DFT results

1. MgO (space group Fm-3m), Ga on Mg's site next to N on O's site, charge -1, spin 1/2, about C4v symmetry, nucleus: Mg with 1 N at 2.08 Å and 5 O at 2.12 to 2.13 Å, 3.98 Å from the atom with the most spin: hybrid DFT (HSE06) (remark: this charge is never the stable one; the isotropic part lacks core polarization) principal ²⁵Mg hyperfine value (smallest in size) -7.92 MHz, principal ²⁵Mg hyperfine value (middle in size) -7.92 MHz, principal ²⁵Mg hyperfine value (largest in size) -8.92 MHz